Compound  Space group  Case  Method  Remark  Result  experiment
Hf$_4$NbZn$_5$  P4/mmm, no. 123  neutral vacancy on the Zn sublattice (site 3 of 3), 40-atom cell, from the pure elements  PET-OMAD-S (machine-learned potential)  -  formation energy 1.72 eV  -
β-iron disilicide  -  Fe-site W (site 2 of 2), 1 in 8  r2SCAN+rVV10  -  calculated widest gap near the Fermi level 0.555 eV; calculated gap between filled and empty levels 0.555 eV  undoped FeSi2 (β, Cmce): band gap = 0.85 eV (direct, approximate)
BaMgCu$_2$  P6$_3$/mmc, no. 194  (10$\bar{1}$0) slab, 7.8 Å film  PBEsol  -  surface energy 0.99 J/m²  -
CuAlTe2  I-42d  Be substituting for Al, 1 in 8  GAM  doubtful  substitution energy 0.59 eV  -
In$_5$AlAs$_3$Sb$_3$  Amm2, no. 38  As-site Se (next to 6 In), 1 in 12  r2SCAN  doubtful: the cells may differ in a second way, such as a distortion that only some of them made, so their differences needn't come from the stated change  density of states within about 0.4 eV of the Fermi level 0.339 states/eV per atom  -
Zr$_2$NiS$_4$  Cm, no. 8  (010) slab, 9.1 Å film  LDA  doubtful: it includes the strain energy of another functional's geometry  surface energy 1.22 J/m²  -
Ta2NbGa2  P4/mbm  -  r2SCAN  -  formation energy -0.37 eV per atom  -
SrPb2O2BrCl  P-1  -  HSE06  -  calculated band gap 3.38 eV  -
zinc diarsenide (ZnAs$_2$)  P4$_3$2$_1$2, no. 96  (001) slab, 19.3 Å film  HSE06  -  surface energy 0.37 J/m²  -
KCN$_4$HO$_5$  Cc, no. 9  neutral vacancy on the N sublattice (site 3 of 4), 24-atom cell  PBEsol  -  net spin moment of the cell 1 μB; largest spin moment on one atom 0.282 μB  -
LaOAt  P4/nmm  -  mTASK  -  mean electron effective mass 1.04 electron masses  -
Sc$_3$ZrGe$_2$C$_2$  P3m1, no. 156  Sc-site Ti (site 1 of 3), 1 in 12  HSE06  -  density of states within about 0.4 eV of the Fermi level 0.201 states/eV per atom  -
Y$_3$ZnGa$_3$Ge$_2$  P$\bar{6}$2m, no. 189  (10$\bar{1}$0) slab, 12.2 Å film  HSE06  -  calculated band gap 0.00 eV  -
In$_2$GaAlN$_4$  P$\bar{4}$2m, no. 111  neutral Al-on-Ga antisite defect, 32-atom cell  B3PW91  -  calculated widest gap near the Fermi level 2.289 eV; calculated gap between filled and empty levels 2.289 eV  -
V$_8$AlGa$_3$  Immm, no. 71  -  PBEsol  -  volume 13.6 Å³ per atom  -
La$_4$B$_2$O$_5$  C2/m, no. 12  -  PBEsol+D3(BJ)  doubtful: it includes the strain energy of another functional's geometry  formation energy -2.51 eV per atom  -
scandium niobate (ScNbO$_4$)  C2/m, no. 12  (100) slab, 12.3 Å film  MACE-MPA-0 (machine-learned potential)  -  surface energy 0.97 J/m²  -
InGa$_3$Se$_3$S  -  two-dimensional crystal  HSE06  -  lattice constant a 3.791 Å; lattice constant b 6.575 Å; height between the outermost atoms 5.070 Å  -
Ti$_6$In$_2$O  P$\bar{3}$m1, no. 164  -  r2SCAN  -  formation energy -0.84 eV per atom  -
Zr$_4$C$_3$P  R$\bar{3}$m, no. 166  (11$\bar{2}$0) slab, 8.4 Å film  HSE06  -  density of states within about 0.2 eV of the Fermi level 0.235 states/eV per atom  -
BaH$_2$O$_7$Cl$_2$  C2/c, no. 15  Cl-site Br, 1 in 4  r2SCAN  -  substitution energy 0.40 eV  -
Cd$_7$Se$_3$Te$_4$  R3m, no. 160  -  r2SCAN  -  lattice constant a 4.510 Å; lattice constant c 77.27 Å  -
HfTaSi  P4/nmm, no. 129  (100) slab, 9.5 Å film  LDA  -  density of states within about 0.2 eV of the Fermi level 0.822 states/eV per atom  -
Cu$_2$ZnI$_4$  I$\bar{4}$2m, no. 121  (101) slab, 15.9 Å film  r2SCAN  -  ionization potential 5.41 eV  -
RuCo$_2$Ag  P3m1, no. 156  (11$\bar{2}$0) slab, 3.9 Å film  HSE06  doubtful  work function 4.06 eV  -
HfFe$_6$Ga$_6$  Immm, no. 71  neutral vacancy on the Fe sublattice (site 2 of 2), 26-atom cell  BEEF-vdW  -  density of states within about 0.4 eV of the Fermi level 0.654 states/eV per atom; spin polarisation near the Fermi level -17.38 %; net spin moment of the cell 20.29 μB; largest spin moment on one atom 2.093 μB  -
Nb3VTe8  -  Sb substituting for Te (next to 2 Nb and 1 V) in a sheet, 4.17% Sb  PBEsol  not the ground state; doubtful: the cells may differ in a second way, such as a distortion that only some of them made, so their differences needn't come from the stated change  work function 4.59 eV  -
Mg$_2$CdZn$_3$S$_6$  Cm, no. 8  neutral vacancy on the S sublattice (next to 3 Mg and 1 Zn), 48-atom cell  r2SCAN  -  mean outward shift of the defect site's first shell of neighbours -0.267 Å; largest shift of a host atom 0.522 Å  -
TiMo2Ga2  P4/mbm  (100) surface, 6.7 Å film  LDA  -  density of states within about 0.2 eV of the Fermi level 0.898 states/eV per atom  -
MgCd$_3$Hg$_3$S$_7$  P1, no. 1  Hg-site Sb (site 1 of 3), 1 in 6  PBEsol  -  substitution energy 1.42 eV  -
SnPtO$_4$  C2/m, no. 12  two-dimensional crystal, 3 layers  LDA  -  electron affinity 5.67 eV  -
YbPdBi  F$\bar{4}$3m, no. 216  neutral Yb-on-Bi antisite defect, 24-atom cell  r2SCAN  doubtful  mean outward shift of the defect site's first shell of neighbours -0.030 Å  -